Relaxed structures from a DFT study of Sr on La's site next to Sr on La's site in LaAlO3 (R-3c)

They can include metastable forms and reference structures, such as a clean host or a free molecule. Learned potentials proposed many of the starting structures, and made any amorphous part.

A periodic cell (Al32La30O96Sr2), relaxed in HSE06:
160
Lattice="0 0 -13.0697 0 -12.3752 4.3566 -10.7172 6.1876 4.3566" pbc="T T T"
O -1.226 -0.646 -11.844
Al -2.556 -1.338 -10.902
La -2.612 -4.748 -9.787
O -1.358 -2.382 -9.826
O -4.094 2.19 -9.824
O -0.023 -4.74 -9.663
O -2.787 -0.152 -9.583
Al -2.691 1.551 -8.712
O -5.204 -1.454 -7.916
O -3.91 -3.699 -7.77
O -8.025 3.19 -7.768
O -2.637 -6.103 -7.741
O -1.278 -8.392 -7.625
La -2.637 -1.545 -7.558
O -6.627 0.885 -7.636
La -10.661 3.098 -7.628
O -3.954 -8.432 -7.497
O -1.262 -3.792 -7.497
O -9.31 0.859 -7.489
O -3.96 0.906 -7.465
O -6.649 -3.761 -7.41
Al -2.674 -4.632 -6.551
Al -5.343 0.004 -6.559
Al -0.002 -9.284 -6.54
Al -8.055 -4.64 -6.523
O -1.414 -10.182 -5.605
O -4.115 -5.442 -5.624
O -6.746 -0.903 -5.649
O -1.396 -0.842 -5.565
O -9.417 3.782 -5.578
O -9.435 -0.895 -5.469
O -4.078 -0.895 -5.485
O -6.76 3.743 -5.456
La -2.677 -7.714 -5.449
O -6.786 -5.558 -5.445
O -1.42 -5.528 -5.442
O -2.712 -3.178 -5.352
La -5.352 -3.077 -5.376
La -8.021 1.555 -5.44
O -5.363 -7.828 -5.309
O -0.055 -7.84 -5.303
O -8.103 -3.208 -5.278
O -5.415 1.434 -5.3
Al -5.362 -6.181 -4.362
Al -8.04 -1.552 -4.368
Al -10.708 3.105 -4.361
Al -5.359 3.088 -4.365
Al -0.016 -6.186 -4.349
Al -2.683 -1.546 -4.344
O -2.651 -9.163 -3.442
O -10.652 -4.518 -3.428
O -5.356 -4.546 -3.41
O -0.015 -4.542 -3.366
O -7.994 0.105 -3.433
O -2.667 0.102 -3.415
O -10.675 4.741 -3.393
O -1.281 -11.477 -3.258
La -5.356 -9.278 -3.274
O -9.295 -6.829 -3.264
O -3.932 -6.803 -3.283
La -8.04 -4.639 -3.266
O -6.637 -2.201 -3.289
O -1.268 -2.215 -3.288
La -10.699 -0.009 -3.258
La -0.026 -0.009 -3.257
O -9.304 2.44 -3.267
La -2.687 -4.601 -3.249
O -3.982 -2.281 -3.206
La -5.349 -0.01 -3.236
O -6.616 -6.901 -3.128
O -1.268 -6.886 -3.131
O -9.317 -2.202 -3.115
O -6.632 2.407 -3.13
Al -8.027 -7.733 -2.183
Al -2.674 -7.735 -2.199
Al -5.35 -3.082 -2.172
Al -0.027 -3.067 -2.151
Al -2.68 1.546 -2.185
Al -8.037 1.555 -2.184
O -4.088 -8.586 -1.251
O -6.784 -3.936 -1.236
O -9.46 0.704 -1.223
O -4.118 0.781 -1.229
La -2.679 -10.819 -1.086
O -1.4 -8.649 -1.118
La -10.657 -6.17 -1.064
La -5.374 -6.187 -1.087
La -0.001 -6.176 -1.105
O -9.452 -3.992 -1.102
O -4.086 -4.042 -1.122
O -1.445 -3.876 -1.103
La -8.023 -1.533 -1.09
Sr -2.721 -1.504 -1.114
O -6.788 0.665 -1.1
O -1.386 0.714 -1.099
La -10.708 3.099 -1.074
La -5.365 3.098 -1.103
O -9.437 5.299 -1.099
O -8.076 -6.285 -0.961
O -2.675 -6.314 -0.961
O -5.405 -1.587 -1.023
O -0.01 -10.928 -0.947
O -8.076 3.001 -0.946
Al -2.728 -4.73 -0.023
Al -8.048 -4.639 -0.005
Al -5.348 0.006 -0.007
Sr -5.529 -3.131 0.945
O -5.38 1.679 0.938
O -5.324 -7.652 0.952
O -8.078 -2.995 0.95
O -3.939 -9.927 1.062
La -2.695 -7.762 1.088
La -8.022 -7.734 1.095
O -6.683 -5.358 1.089
O -1.282 -5.25 1.106
La -10.715 -3.086 1.088
O -9.32 -0.636 1.097
O -3.921 -0.518 1.143
La -8.048 1.55 1.074
O -1.275 -9.971 1.206
O -3.935 -5.409 1.212
O -9.334 -5.338 1.205
O -2.848 -2.974 1.159
O -6.657 -0.663 1.206
O -9.318 3.949 1.22
Al -10.713 -6.182 2.184
Al -5.362 -6.171 2.173
Al -8.027 -1.545 2.167
O -3.688 -2.784 2.374
O -6.756 -7.051 3.137
O -1.398 -7.035 3.131
O -9.421 -2.392 3.145
O -6.771 2.249 3.134
La -8.052 -4.65 3.231
La -5.408 0.069 3.217
La 0 -9.29 3.257
O -4.084 -7.058 3.282
O -6.7 -2.429 3.261
O -9.459 2.191 3.266
O -2.714 -9.344 3.375
O -5.435 -4.738 3.442
O -8.07 -0.097 3.404
O -10.694 4.556 3.415
Al -10.716 -3.093 4.35
Al -8.044 -7.723 4.357
Al -2.679 -7.735 4.356
Al -5.486 -3.174 4.447
Al -8.043 1.549 4.351
O -8.006 -6.061 5.285
O -10.7 -1.426 5.287
La -2.688 -10.772 5.391
La -5.376 -6.221 5.443
La -8.078 -1.532 5.436
O -6.642 -8.358 5.467
O -9.311 -3.718 5.458
Al -5.365 -9.269 6.529
Al -10.712 0.005 6.527
O -9.445 -5.498 7.467
La -8.054 -7.72 7.619
Al -10.713 -6.17 8.693

A periodic cell (Al32La30O96Sr2, charge -2), relaxed in HSE06:
160
Lattice="0 0 -13.0697 0 -12.3752 4.3566 -10.7172 6.1876 4.3566" pbc="T T T"
O -1.238 -7.129 -9.792
O -0.176 -4.651 -9.787
O -3.919 -2.474 -9.797
O -1.243 -2.172 -9.821
O -2.859 0 -9.798
O -6.597 2.16 -9.795
Al -0.002 -3.094 -8.713
Al -8.038 1.545 -8.71
O -1.443 -8.662 -7.605
O -2.496 -6.18 -7.633
La -0.001 -6.184 -7.623
O -4.104 -4.013 -7.606
O -6.758 -3.702 -7.588
O -1.438 -3.703 -7.628
O -5.179 -1.536 -7.639
La -2.675 -1.543 -7.616
O -6.8 0.618 -7.611
O -1.443 0.621 -7.619
O -4.121 0.942 -7.629
O -7.859 3.094 -7.626
La -5.363 3.095 -7.624
O -9.479 5.259 -7.602
Al -5.358 -9.276 -6.535
Al 0 -9.28 -6.534
Al -2.675 -4.638 -6.532
Al -5.364 -0.002 -6.538
Al -8.038 4.64 -6.535
O -3.92 -9.892 -5.452
O -1.238 -5.258 -5.458
La -5.363 -3.097 -5.453
O -1.28 -0.938 -5.481
O -9.277 -0.622 -5.461
O -3.934 -0.627 -5.463
O -1.242 -10.215 -5.439
O -5.542 -7.739 -5.439
La -2.675 -7.736 -5.445
O -0.179 -7.735 -5.443
O -9.264 -5.554 -5.398
O -3.917 -5.583 -5.44
O -6.596 -5.261 -5.45
O -8.198 -3.098 -5.418
O -2.859 -3.104 -5.43
O -6.6 -0.937 -5.441
La -8.038 1.543 -5.446
O -5.542 1.54 -5.436
La -2.655 1.533 -5.43
O -9.277 3.699 -5.441
Al -2.677 -10.825 -4.354
Al -5.361 -6.191 -4.359
Al -0.001 -6.185 -4.359
Al -8.036 -1.546 -4.356
Al -2.673 -1.538 -4.353
Al -5.361 3.095 -4.356
O -2.496 -9.276 -3.273
O -4.119 -7.124 -3.26
O -6.797 -6.801 -3.273
O -1.441 -6.8 -3.274
O -10.547 -4.636 -3.265
La -8.043 -4.642 -3.275
O -5.179 -4.641 -3.271
La -2.675 -4.636 -3.267
O -1.443 -2.483 -3.255
O -9.478 -2.152 -3.272
O -4.119 -2.166 -3.272
O -7.862 0.011 -3.282
La -5.342 -0.001 -3.268
O -2.567 0.004 -3.274
O -9.478 2.169 -3.251
O -6.801 2.489 -3.277
O -10.557 4.645 -3.294
O -6.795 -2.468 -3.248
O -4.126 2.175 -3.248
Al -2.681 -7.739 -2.177
Al -5.357 -3.094 -2.175
Al -8.035 1.548 -2.18
Al -2.671 1.537 -2.182
O -0.183 -10.806 -1.12
O -3.924 -8.678 -1.086
O -6.595 -8.354 -1.107
O -1.258 -8.35 -1.093
La -10.712 -6.186 -1.081
O -8.209 -6.192 -1.09
La -5.366 -6.186 -1.081
O -2.863 -6.192 -1.086
O -6.597 -4.028 -1.087
O -1.244 -4.035 -1.086
O -9.277 -3.712 -1.11
O -3.917 -3.708 -1.102
O -5.536 -1.552 -1.08
La -8.036 -1.55 -1.081
La -2.66 -1.535 -1.105
O -9.278 0.61 -1.088
O -3.926 0.613 -1.076
O -6.595 0.921 -1.106
La -10.702 3.134 -1.072
O -8.191 3.073 -1.082
La -5.361 3.096 -1.088
O -0.168 -1.576 -1.048
Al -8.038 -4.641 0.01
Al -2.68 -4.638 -0.003
Al -5.358 -0.002 0.003
Al -0.001 0 -0.009
O -9.491 -5.274 1.042
O -7.87 -3.064 1.048
O -1.449 -9.883 1.083
La -8.048 -7.708 1.114
O -5.18 -7.728 1.081
La -2.677 -7.737 1.089
O -6.771 -5.571 1.067
O -1.443 -5.561 1.107
O -4.112 -5.253 1.076
La -10.698 -3.108 1.114
La -5.378 -3.105 1.105
O -2.503 -3.088 1.081
La -0.003 -3.091 1.082
O -9.473 -0.915 1.089
O -4.121 -0.932 1.103
O -6.794 -0.605 1.087
O -1.441 -0.612 1.088
O -10.551 1.542 1.088
La -8.049 1.565 1.089
O -5.176 1.552 1.087
O -6.781 3.71 1.093
O -9.439 3.959 1.091
Al -10.707 -6.186 2.192
Al -5.367 -6.177 2.182
Al -0.003 -6.188 2.181
Al -8.043 -1.554 2.18
Al -2.682 -1.546 2.176
Al -10.713 3.101 2.177
O -9.298 -6.892 3.218
O -3.913 -6.815 3.249
O -1.267 -11.444 3.291
O -2.859 -9.287 3.276
O -6.59 -7.133 3.274
Sr -8.056 -4.65 3.282
O -5.471 -4.645 3.275
La -2.696 -4.639 3.268
O -9.317 -2.412 3.266
O -6.596 -2.157 3.256
La -10.706 -0.018 3.268
O -8.205 0.005 3.27
La -5.363 -0.004 3.268
O -9.282 2.462 3.268
Al -8.053 -7.722 4.358
Al -2.677 -7.736 4.356
Al -10.702 -3.106 4.357
Al -5.365 -3.102 4.353
La -2.672 -10.83 5.438
O -4.114 -8.337 5.444
Sr -10.699 -6.177 5.431
La -5.383 -6.173 5.43
La -8.053 -1.586 5.429
O -10.565 -1.526 5.439
O -9.478 0.937 5.446
O -7.855 -6.209 5.477
O -9.458 -3.936 5.496
Al -8.049 -4.643 6.522
La -8.058 -7.72 7.599
La -10.708 -3.119 7.6

A periodic cell (Al32La30O96Sr2), relaxed in DD-r2SCAN (22.6% exact exchange):
160
Lattice="0 0 -13.0462 0 -12.3347 4.3487 -10.6821 6.1673 4.3487" pbc="T T T"
O -1.25 -0.656 -11.856
Al -2.554 -1.336 -10.885
La -2.611 -4.743 -9.759
O -1.331 -2.343 -9.812
O -4.054 2.211 -9.813
O -0.02 -4.706 -9.671
O -2.773 -0.137 -9.587
Al -2.67 -7.716 -8.693
Al -2.683 1.543 -8.692
O -5.19 -1.468 -7.874
O -2.637 -6.102 -7.7
O -3.924 -3.717 -7.733
O -8.003 3.158 -7.723
O -1.3 -8.396 -7.595
O -6.633 0.847 -7.608
La -10.63 3.089 -7.608
O -3.968 -8.412 -7.516
O -1.285 -3.789 -7.517
La -2.624 -1.539 -7.539
O -9.308 0.847 -7.51
O -3.972 0.893 -7.483
O -6.656 -3.755 -7.434
Al -0.003 -9.257 -6.524
Al -8.029 -4.626 -6.508
Al -2.665 -4.619 -6.534
Al -5.325 0.002 -6.544
O -1.386 -10.143 -5.555
O -4.073 -5.425 -5.573
O -6.699 -0.896 -5.601
O -9.377 -0.859 -5.463
O -4.041 -0.865 -5.477
O -1.368 -0.84 -5.521
O -9.361 3.773 -5.526
O -6.71 3.761 -5.455
La -2.67 -7.696 -5.435
O -6.734 -5.506 -5.443
O -1.386 -5.481 -5.44
O -2.699 -3.154 -5.359
La -5.336 -3.076 -5.372
La -7.997 1.545 -5.428
O -5.345 -7.787 -5.322
O -0.049 -7.799 -5.315
O -8.07 -3.179 -5.294
O -5.391 1.446 -5.314
Al -5.345 -6.163 -4.351
Al -8.012 -1.55 -4.357
Al -5.343 3.077 -4.353
Al -0.016 -6.169 -4.337
Al -2.674 -1.543 -4.33
Al -10.674 3.091 -4.349
O -2.646 -9.156 -3.404
O -5.334 -4.55 -3.376
O -10.628 -4.527 -3.391
O -7.971 0.083 -3.396
O -2.661 0.084 -3.385
O -10.644 4.702 -3.356
La -5.339 -9.248 -3.262
O -3.951 -6.822 -3.262
La -8.013 -4.625 -3.258
O -0.021 -4.55 -3.326
O -6.639 -2.227 -3.27
O -1.291 -2.241 -3.267
O -1.302 -11.475 -3.239
O -6.625 -6.882 -3.157
O -1.294 -6.871 -3.16
O -9.295 -6.843 -3.242
La -2.679 -4.592 -3.241
O -3.991 -2.276 -3.222
La -10.662 -0.008 -3.247
La -5.328 -0.012 -3.229
La -0.024 -0.009 -3.244
O -9.303 2.393 -3.246
O -6.638 2.391 -3.159
O -9.312 -2.208 -3.144
Al -8.002 -7.709 -2.174
Al -2.666 -7.712 -2.191
Al -5.332 -3.074 -2.162
Al -8.011 1.545 -2.176
Al -2.673 1.536 -2.177
Al -0.028 -3.058 -2.142
O -4.047 -8.555 -1.207
O -6.742 -3.924 -1.206
O -9.402 0.704 -1.178
O -4.079 0.777 -1.192
La -2.672 -10.786 -1.081
O -1.368 -8.586 -1.12
La -10.626 -6.153 -1.061
La -5.36 -6.166 -1.082
La -0.001 -6.16 -1.098
O -9.398 -3.95 -1.104
O -4.05 -3.996 -1.118
O -1.417 -3.856 -1.053
La -7.996 -1.534 -1.085
Sr -2.711 -1.506 -1.106
O -6.738 0.691 -1.104
O -1.358 0.734 -1.106
La -10.675 3.084 -1.068
La -5.35 3.081 -1.098
O -9.381 5.313 -1.101
O -0.011 -10.876 -0.969
O -2.666 -6.273 -0.984
O -8.044 -6.249 -0.978
O -5.386 -1.573 -1.035
O -8.045 3.006 -0.968
Al -2.722 -4.716 -0.02
Al -8.02 -4.625 -0.002
Al -5.33 0.001 -0.004
O -5.313 -7.644 0.978
Sr -5.498 -3.12 0.954
O -8.051 -3.006 0.976
O -5.367 1.653 0.964
O -3.955 -9.925 1.078
La -7.999 -7.713 1.097
La -2.686 -7.738 1.089
O -6.681 -5.362 1.1
O -1.31 -5.271 1.119
La -10.68 -3.078 1.09
O -9.317 -0.67 1.11
O -3.931 -0.547 1.147
La -8.022 1.543 1.077
O -1.299 -9.945 1.174
O -3.952 -5.39 1.18
O -9.326 -5.329 1.174
O -2.847 -2.975 1.203
O -6.658 -0.67 1.175
O -9.313 3.925 1.185
Al -10.678 -6.164 2.184
Al -5.345 -6.152 2.172
Al -7.998 -1.545 2.166
O -3.681 -2.767 2.422
O -6.711 -7.024 3.167
O -1.365 -7.011 3.168
La -8.027 -4.639 3.23
O -9.363 -2.382 3.179
O -6.65 -2.392 3.248
La -5.39 0.059 3.214
O -6.725 2.246 3.167
La -0.001 -9.26 3.257
O -4.042 -7.01 3.266
O -9.403 2.214 3.255
O -2.699 -9.303 3.352
O -5.413 -4.714 3.421
O -8.039 -0.081 3.376
O -10.656 4.559 3.383
Al -10.681 -3.086 4.347
Al -8.017 1.541 4.347
Al -8.018 -7.701 4.353
Al -5.468 -3.167 4.434
O -7.985 -6.065 5.309
O -10.668 -1.444 5.31
La -2.682 -10.743 5.385
La -5.358 -6.204 5.439
La -8.048 -1.529 5.431
O -6.646 -8.364 5.469
O -9.311 -3.745 5.461
Al -5.348 -9.243 6.521
Al -10.678 0.003 6.52
O -9.387 -5.475 7.498
La -8.027 -7.699 7.609
Al -10.679 -6.154 8.682

A periodic cell (Al32La30O96Sr2, charge -2), relaxed in DD-r2SCAN (22.6% exact exchange):
160
Lattice="0 0 -13.0462 0 -12.3347 4.3487 -10.6821 6.1673 4.3487" pbc="T T T"
O -1.254 -7.071 -9.774
O -0.137 -4.635 -9.771
O -3.925 -2.435 -9.779
O -1.258 -2.197 -9.802
O -2.813 0 -9.78
O -6.595 2.185 -9.777
Al -0.001 -3.084 -8.696
Al -8.012 1.54 -8.695
O -1.419 -8.601 -7.592
O -2.526 -6.161 -7.618
La -0.001 -6.164 -7.609
O -4.073 -3.968 -7.593
O -6.721 -3.722 -7.577
O -1.414 -3.724 -7.614
O -5.2 -1.532 -7.623
La -2.666 -1.539 -7.602
O -1.419 0.649 -7.606
O -6.757 0.65 -7.597
O -4.089 0.906 -7.614
O -7.872 3.085 -7.612
La -5.344 3.085 -7.61
O -9.429 5.274 -7.59
Al -0.001 -9.25 -6.522
Al -5.341 -9.246 -6.523
Al -2.667 -4.623 -6.52
Al -5.345 -0.002 -6.525
Al -8.012 4.625 -6.523
O -1.292 -0.904 -5.468
O -3.939 -0.657 -5.451
O -1.257 -10.149 -5.43
O -3.926 -9.892 -5.442
O -5.485 -7.713 -5.429
La -2.668 -7.71 -5.435
O -0.141 -7.71 -5.433
O -9.253 -5.506 -5.391
O -3.924 -5.531 -5.43
O -6.594 -5.275 -5.439
O -1.255 -5.275 -5.447
O -8.136 -3.087 -5.411
La -5.346 -3.086 -5.442
O -2.812 -3.093 -5.422
O -6.598 -0.901 -5.431
O -9.266 -0.652 -5.45
La -8.012 1.539 -5.436
O -5.487 1.535 -5.427
La -2.646 1.528 -5.42
O -9.266 3.72 -5.43
Al -5.344 -6.17 -4.351
Al -2.669 -10.79 -4.345
Al -0.001 -6.165 -4.35
Al -8.011 -1.542 -4.349
Al -2.663 -1.533 -4.344
Al -5.343 3.085 -4.347
O -2.527 -9.246 -3.267
O -4.087 -7.068 -3.254
O -6.756 -6.811 -3.267
O -1.418 -6.81 -3.268
O -10.549 -4.621 -3.259
La -8.016 -4.627 -3.268
O -5.2 -4.625 -3.264
La -2.667 -4.621 -3.261
O -9.429 -2.178 -3.266
O -4.087 -2.19 -3.266
O -7.876 0.01 -3.274
La -5.327 -0.001 -3.261
O -2.591 0.004 -3.267
O -6.759 2.446 -3.271
O -10.559 4.63 -3.285
O -6.755 -2.428 -3.243
O -1.422 -2.447 -3.249
O -9.429 2.194 -3.246
O -4.092 2.198 -3.244
Al -2.672 -7.714 -2.173
Al -5.339 -3.083 -2.171
Al -8.01 1.544 -2.175
Al -2.662 1.532 -2.178
O -0.152 -10.772 -1.116
O -3.93 -8.615 -1.084
O -6.593 -8.359 -1.104
O -1.27 -8.355 -1.091
La -10.678 -6.166 -1.079
O -8.146 -6.171 -1.088
La -5.348 -6.165 -1.079
O -2.815 -6.171 -1.084
O -6.595 -3.983 -1.085
O -1.259 -3.987 -1.083
O -9.265 -3.732 -1.106
O -3.925 -3.73 -1.099
La -8.01 -1.545 -1.079
O -5.48 -1.547 -1.079
La -2.652 -1.53 -1.102
O -9.267 0.641 -1.085
O -3.932 0.643 -1.075
O -6.594 0.886 -1.102
La -10.67 3.122 -1.07
O -8.129 3.065 -1.08
O -0.132 -1.569 -1.048
Al -8.012 -4.625 0.012
Al -2.672 -4.622 -0.001
Al -5.341 -0.003 0.003
Al -0.001 0 -0.011
O -9.441 -5.287 1.043
O -7.881 -3.056 1.05
O -1.427 -9.878 1.082
La -8.02 -7.683 1.112
O -5.201 -7.704 1.08
La -2.668 -7.712 1.087
O -6.732 -5.521 1.067
O -1.418 -5.511 1.104
O -4.08 -5.268 1.076
La -10.662 -3.098 1.113
La -5.361 -3.095 1.104
O -2.532 -3.078 1.08
La -0.002 -3.081 1.081
O -9.423 -0.88 1.089
O -4.088 -0.896 1.1
O -6.753 -0.638 1.084
O -1.417 -0.642 1.087
O -10.554 1.538 1.086
O -5.198 1.546 1.086
La -8.021 1.557 1.088
O -6.742 3.729 1.093
O -9.393 3.921 1.089
Al -10.671 -6.164 2.191
Al -5.351 -6.157 2.179
Al -0.003 -6.169 2.177
Al -8.016 -1.551 2.178
Al -2.673 -1.542 2.172
Al -10.679 3.093 2.172
O -9.283 -6.893 3.216
O -3.92 -6.824 3.245
O -1.28 -11.439 3.284
O -2.812 -9.256 3.27
La -5.345 -9.248 3.263
O -6.586 -7.082 3.268
Sr -8.03 -4.635 3.277
O -5.422 -4.629 3.269
La -2.685 -4.624 3.263
O -9.302 -2.379 3.261
O -6.591 -2.178 3.251
La -10.673 -0.015 3.263
O -8.141 0.004 3.265
La -5.346 -0.004 3.262
O -9.272 2.422 3.261
Al -2.669 -7.71 4.349
Al -10.668 -3.098 4.349
Al -5.349 -3.092 4.346
Al -8.027 -7.694 4.35
La -2.665 -10.795 5.429
O -4.082 -8.345 5.434
Sr -10.664 -6.157 5.422
La -5.367 -6.153 5.421
La -8.024 -1.58 5.42
O -10.565 -1.523 5.43
O -9.428 0.901 5.435
O -7.861 -6.188 5.466
O -9.411 -3.9 5.483
Al -8.023 -4.629 6.508
La -8.032 -7.694 7.586
La -10.674 -3.109 7.587

A periodic cell (Al32La30O96Sr2), relaxed in r2SCAN:
160
Lattice="0 0 -13.1111 0 -12.3986 4.3704 -10.7375 6.1993 4.3704" pbc="T T T"
O -1.248 -0.662 -11.906
Al -2.565 -1.346 -10.936
O -1.342 -2.37 -9.861
O -4.084 2.207 -9.862
La -2.624 -4.76 -9.812
O -0.016 -4.739 -9.707
O -2.781 -0.142 -9.626
Al -2.684 -7.754 -8.737
Al -2.696 1.551 -8.736
O -5.221 -1.469 -7.922
O -3.936 -3.724 -7.774
O -8.047 3.182 -7.772
O -2.652 -6.126 -7.749
O -1.298 -8.426 -7.634
La -2.64 -1.548 -7.579
O -6.658 0.865 -7.647
La -10.685 3.104 -7.646
O -3.98 -8.455 -7.543
O -6.681 -3.775 -7.459
O -1.282 -3.808 -7.542
O -9.347 0.851 -7.536
O -3.983 0.897 -7.51
Al -0.003 -9.304 -6.557
Al -2.678 -4.643 -6.567
Al -5.353 0.002 -6.576
Al -8.071 -4.651 -6.54
O -1.401 -10.196 -5.593
O -4.103 -5.452 -5.612
O -6.742 -0.902 -5.64
O -1.384 -0.844 -5.559
O -9.416 3.792 -5.565
La -2.683 -7.735 -5.463
O -6.779 -5.551 -5.47
O -1.403 -5.524 -5.466
O -9.435 -0.88 -5.491
O -4.07 -0.883 -5.505
La -8.038 1.554 -5.455
O -6.754 3.766 -5.481
O -2.71 -3.177 -5.377
La -5.364 -3.09 -5.397
O -5.367 -7.835 -5.338
O -0.045 -7.846 -5.332
O -8.108 -3.204 -5.308
O -5.416 1.446 -5.33
Al -5.372 -6.196 -4.373
Al -0.017 -6.201 -4.358
Al -8.055 -1.558 -4.378
Al -2.689 -1.552 -4.353
Al -10.729 3.108 -4.371
Al -5.37 3.092 -4.375
O -2.665 -9.195 -3.432
O -5.368 -4.567 -3.403
O -0.028 -4.566 -3.351
O -10.686 -4.543 -3.417
O -8.017 0.091 -3.424
O -2.678 0.09 -3.409
O -10.702 4.735 -3.383
O -1.3 -11.519 -3.255
La -5.366 -9.298 -3.279
O -9.333 -6.864 -3.259
O -3.961 -6.84 -3.279
La -8.055 -4.649 -3.274
La -2.694 -4.615 -3.258
O -6.665 -2.224 -3.286
O -1.289 -2.238 -3.283
La -10.719 -0.008 -3.264
La -0.024 -0.01 -3.261
O -9.342 2.422 -3.263
O -6.649 -6.919 -3.161
O -1.29 -6.908 -3.164
O -4.003 -2.29 -3.229
La -5.357 -0.012 -3.245
O -6.663 2.403 -3.163
O -9.352 -2.219 -3.148
Al -8.043 -7.75 -2.185
Al -2.68 -7.752 -2.202
Al -5.36 -3.09 -2.174
Al -0.028 -3.073 -2.153
Al -2.686 1.545 -2.188
Al -8.053 1.554 -2.187
O -4.077 -8.6 -1.225
O -6.784 -3.944 -1.22
O -9.461 0.709 -1.195
O -4.11 0.781 -1.209
La -2.685 -10.843 -1.087
O -1.384 -8.648 -1.126
La -10.681 -6.185 -1.066
La -5.388 -6.2 -1.088
La 0 -6.193 -1.104
O -9.454 -3.985 -1.11
O -4.079 -4.031 -1.124
O -1.436 -3.87 -1.065
La -8.038 -1.542 -1.091
Sr -2.726 -1.511 -1.112
O -6.783 0.679 -1.109
O -1.374 0.724 -1.11
La -10.731 3.101 -1.073
La -5.377 3.098 -1.104
O -9.438 5.324 -1.107
O -0.006 -10.94 -0.963
O -8.083 -6.289 -0.974
O -2.674 -6.314 -0.979
O -5.409 -1.587 -1.031
O -8.083 3.015 -0.962
Al -2.736 -4.744 -0.02
Al -8.062 -4.65 -0.002
Al -5.359 0.002 -0.004
O -5.344 -7.678 0.973
Sr -5.527 -3.138 0.959
O -8.095 -3.014 0.971
O -5.399 1.669 0.958
O -3.966 -9.964 1.08
La -8.039 -7.752 1.102
La -2.7 -7.779 1.096
O -6.708 -5.379 1.105
O -1.307 -5.283 1.124
La -10.735 -3.095 1.095
O -9.356 -0.658 1.114
La -8.063 1.551 1.082
O -1.296 -9.997 1.19
O -9.367 -5.355 1.19
O -3.965 -5.419 1.196
O -2.867 -2.984 1.195
O -6.683 -0.674 1.192
O -3.943 -0.535 1.152
O -9.353 3.945 1.202
Al -10.733 -6.196 2.195
Al -5.373 -6.185 2.183
Al -8.04 -1.552 2.177
O -3.72 -2.769 2.453
O -6.754 -7.061 3.173
O -1.381 -7.048 3.172
La -8.068 -4.664 3.246
O -9.42 -2.395 3.183
La -5.416 0.058 3.229
O -6.768 2.256 3.172
La -0.001 -9.309 3.272
O -4.072 -7.06 3.283
O -6.694 -2.42 3.265
O -9.462 2.211 3.271
O -2.71 -9.357 3.377
O -5.439 -4.745 3.446
O -8.078 -0.089 3.403
O -10.707 4.576 3.41
Al -8.059 -7.741 4.374
Al -10.736 -3.102 4.368
Al -8.058 1.549 4.369
Al -5.495 -3.183 4.458
O -8.031 -6.088 5.324
O -10.728 -1.444 5.324
La -2.694 -10.798 5.413
O -6.672 -8.393 5.497
La -5.385 -6.236 5.465
O -9.349 -3.748 5.488
La -8.09 -1.537 5.458
Al -5.376 -9.291 6.553
Al -10.733 0.003 6.552
O -9.445 -5.504 7.523
La -8.069 -7.739 7.647
Al -10.735 -6.186 8.724
